Computed values

Li$_{2}$Ge$_{2}$O$_{5}$ (space group Ccc2, #37) was studied in DFT-r2SCAN, where its mean Bader charge (Li) equals 0.90 e, its mean Bader charge (Ge) equals 2.50 e and its mean Bader charge (O) equals -1.36 e.
Within DFT-r2SCAN, FeIr$_{2}$Pt (space group I$\bar{4}$m2, #119) is found to have a mean interband ε2 from 800 to 2500 nm of 65.
Within DFT-r2SCAN, ScIrSn (space group P6$_{3}$/mmc, #194) is found to have an interband ε2 (3 eV) of 13 and an interband ε2 (5 eV) of 9.3.
Ba$_{2}$GaAsP (space group Pmmn, #59) was studied in r2SCAN+rVV10, where its plasma frequency equals 3.41 eV, its rms Fermi velocity equals 6.11 ×10⁵ m/s, its resistivity times mean free path equals 29.1 ×10⁻¹⁶ Ω m², its lowest plasma frequency equals 1.24 eV, its highest plasma frequency equals 5.38 eV and its resistivity times mean free path along best axis equals 12.6 ×10⁻¹⁶ Ω m².